Relaxed structures from a DFT study of Mo(CO)2 adsorbed on Mo(321) precovered with 10.8 N per nm²

They can include metastable forms and reference structures, such as a clean host or a free molecule. Learned potentials proposed many of the starting structures, and made any amorphous part.

A slab (C2Mo67N12O2), relaxed in rev-vdW-DF2 with the first 30 atoms held:
83
Lattice="9.9571 0 0 -1.9914 11.1768 0 0 0 25" pbc="T T F"
Mo 0 0 6
Mo 7.966 1.863 6
Mo 5.974 3.726 6
Mo 3.983 5.588 6
Mo 1.991 7.451 6
Mo 0 9.314 6
Mo 2.987 0.532 6.841
Mo 0.996 2.395 6.841
Mo 8.961 4.258 6.841
Mo 6.97 6.121 6.841
Mo 4.978 7.983 6.841
Mo 2.987 9.846 6.841
Mo 5.974 1.065 7.683
Mo 3.983 2.927 7.683
Mo 1.991 4.79 7.683
Mo 0 6.653 7.683
Mo 7.966 8.516 7.683
Mo 5.974 10.379 7.683
Mo 8.961 1.597 8.525
Mo 6.97 3.46 8.525
Mo 4.978 5.322 8.525
Mo 2.987 7.185 8.525
Mo 0.996 9.048 8.525
Mo -0.996 10.911 8.525
Mo 3.983 0.266 9.366
Mo 1.991 2.129 9.366
Mo 0 3.992 9.366
Mo 7.966 5.854 9.366
Mo 5.974 7.717 9.366
Mo 3.983 9.58 9.366
Mo 6.942 0.796 10.228
Mo 4.973 2.635 10.204
Mo 2.994 4.518 10.165
Mo 0.991 6.362 10.171
Mo -0.987 8.245 10.164
Mo 6.967 10.116 10.183
Mo 5.97 5.061 11.014
Mo 4.012 6.935 11.03
Mo -0.016 1.312 11.053
Mo 7.962 3.176 11.055
Mo 2.046 8.804 11.055
Mo 0.001 10.627 11.091
Mo 7.031 7.412 11.848
Mo 2.959 1.841 11.909
Mo 1.004 3.657 11.869
Mo -0.895 5.536 11.998
Mo 5.058 9.276 11.973
Mo 5.002 0.022 12.085
Mo 0.06 7.903 12.628
Mo 8.02 0.535 12.738
Mo 3.98 4.202 12.655
Mo 2.113 6.077 12.681
Mo 7.959 9.754 12.71
Mo 5.993 2.456 12.78
Mo 6.818 4.887 13.418
Mo 4.863 6.783 13.628
Mo 2.835 8.66 13.564
Mo 0.843 1.14 13.697
Mo 0.666 10.323 13.692
Mo 8.879 3.123 13.801
N 4.765 8.796 14.017
N -0.774 8.947 14.139
N 2.67 10.732 14.115
N 7.412 1.87 14.205
N 8.652 5.215 14.191
N 1.405 7.48 14.177
N 7.322 11.016 14.232
Mo 1.924 3.628 14.343
Mo 3.67 1.641 14.468
C 3.25 5.453 14.528
Mo 7.824 7.283 14.511
Mo 0.431 5.913 14.67
Mo 6.161 0.571 15.027
N 0.364 2.721 15.04
N 6.153 5.984 15.027
N 2.201 0.531 15.063
Mo 4.91 4.366 15.127
Mo 6.156 9.704 15.086
O 2.277 5.399 15.578
C 5.26 2.22 15.793
N 7.169 8.423 15.893
N 5.091 10.719 16.263
O 5.449 3.12 16.684
